First-principles data

NbWMoSe$_6$ in Cm, No. 8, (010) plane strained biaxially by -3%
functional: HSE12
computed band gap: 0.00 eV

TiSe in P-6m2
functional: PET-OMat-S (machine-learned potential)
elastic constant C44: 109.6 GPa
Poisson's ratio (Hill average): 0.207
longitudinal speed of sound in a polycrystal: 5.911 km/s
transverse speed of sound in a polycrystal: 3.591 km/s
elastic Debye temperature: 457.0 K

Ba6Ni5O15 in R32, +1% biaxial strain in the (10-10) plane
functional: PET-OMat-S (machine-learned potential)
energy relative to the unstrained cell: 1.643 meV/atom
mean in-plane stress, positive in tension: 1.834 GPa

Co$_5$GaC$_2$ in Immm, No. 71, biaxially strained by +1% in the (001) plane, cell otherwise fixed
functional: DFT-r2SCAN
remark: doubtful: the cell isn't fully relaxed
computed band gap: 0.00 eV